Hf3TeSeS4, two-dimensional (2D) nanosheet by DFT (r2SCAN) -> electron affinity (EA) 4.91 eV
As2Se3, two-dimensional (2D) nanosheet, in-plane ε_xx = ε_yy = -1.2% by rev-vdW-DF2 -> electron affinity (EA) 4.50 eV
ordered SnSe0.5Te0.5, two-dimensional (2D) nanosheet, in-plane ε_xx = ε_yy = -1.2% by r2SCAN-L -> electron affinity (EA) 3.40 eV
ordered SnSe0.75Te0.25, two-dimensional (2D) nanosheet, in-plane ε_xx = ε_yy = +0.75% by HSE12s -> electron affinity (EA) 3.25 eV
Sb4SSeTe4, sheet, +2% uniaxial strain along a shortest lattice vector, other dimensions held by DFT (r2SCAN) (remark: doubtful) -> electron affinity (EA) 4.24 eV
Zr2S3Se, sheet by DFT (LDA) -> electron affinity (EA) 5.52 eV
Cd2SSe, sheet by DFT (r2SCAN) (remark: doubtful) -> electron affinity (EA) 4.35 eV
VCl3, two-dimensional (2D) nanosheet by r2SCAN+rVV10 -> electron affinity (EA) 6.10 eV
WMo2S6, sheet, +3% biaxial strain in its plane by DFT-PBEsol -> electron affinity (EA) 4.63 eV
CdSn5O6, two-dimensional (2D) nanosheet, in-plane ε_xx = ε_yy = +1.6% by WC (remark: doubtful) -> electron affinity (EA) 2.99 eV
ordered InTe0.5Se0.5, two-dimensional (2D) nanosheet by HSEsol (remark: doubtful) -> electron affinity (EA) 4.22 eV
NpI3, sheet by PBEsol+SOC -> electron affinity (EA) 4.31 eV
ordered SnS0.5Se0.5, two-dimensional (2D) nanosheet, in-plane ε_xx = ε_yy = +2.25% by SCAN -> electron affinity (EA) 3.35 eV
SnGeS3, two-dimensional (2D) nanosheet, in-plane ε_xx = ε_yy = +3% by HSE06@PBE -> electron affinity (EA) 3.56 eV
TiCl3, two-dimensional (2D) nanosheet, uniaxial ε = +1% along the shortest lattice translation by DFT-PBEsol (remark: doubtful) -> electron affinity (EA) 4.91 eV
ordered W0.5Mo0.5O3, two-dimensional (2D) nanosheet, in-plane ε_xx = ε_yy = -1% by DFT-PBEsol (remark: doubtful) -> electron affinity (EA) 7.81 eV